Computed values

formula	theory	remark	transition-state Hf–Br bond length for the bond being broken [angstrom]	magnitude of the TS imaginary frequency with the slab atoms held fixed [cm⁻¹]	Bader charge on the adsorbate in the transition state (net) [e]	ΔZPE‡ (forward) [eV]
HfBr3* dissociation to HfBr2* + Br* on the HfN(100) surface exposing both Hf and N	rev-vdW-DF2	the program warned about an electronic state	3.45	42	-0.83	-0.01